Calculated properties

Formula  Symmetry  experiment  Functional  ΔH$_f$ [eV per atom]
LaPtAu  P$\bar{6}$2m, no. 189  -  r²SCAN  -1.04
LaSc$_3$Si$_3$  R3c, no. 161  -  r²SCAN  -0.69
LiBeP  P4/nmm  -  r²SCAN  -0.67
Ba$_3$MoO$_5$  I4/mcm, no. 140  -  r²SCAN  -2.58
Cu$_4$O  Pmmm, no. 47  -  r²SCAN  -0.27
Ge$_3$N$_4$  R$\bar{3}$m, no. 166  Ge3N4 (phase not stated): formation enthalpy = -65.3 kJ/mol (298 K)  r²SCAN  -0.07
ZnSc$_2$S$_4$  Imma, no. 74  -  r²SCAN  -1.71
BiScSe$_3$  Pnma, no. 62  -  r²SCAN+rVV10  -1.15
ZnW$_2$O$_5$  P2$_1$, no. 4  -  r²SCAN  -1.95
Cu$_7$V$_2$O$_6$  P$\bar{3}$, no. 147  -  r²SCAN+U  -1.14
Zr$_2$WSe$_7$  P1, no. 1  -  r²SCAN+rVV10  -1.10
BiHg$_3$Se$_4$Br  P6$_3$mc, no. 186  -  r²SCAN+rVV10  -0.35
Sr$_3$NiPt$_5$  R$\bar{3}$m, no. 166  -  r²SCAN  -0.78
Sr2N2S  P42/mmc  -  r²SCAN  -1.35
Cu$_2$FeGaS$_4$  P222$_1$, no. 17  -  r²SCAN  -0.62
YNi$_4$PSe$_4$  R3, no. 146  -  r²SCAN+rVV10  -0.80